DFT results

| Formula | Symmetry | Functional | Remark | Alloy formation enthalpy from the R-3m parent compounds CdHgO2 and CdZnO2 [meV per atom] |
|---|---|---|---|---|
| Cd3ZnHg2O6 | C2/m | r²SCAN | doubtful: the cell and its end members may not have kept one structure | 57.33 |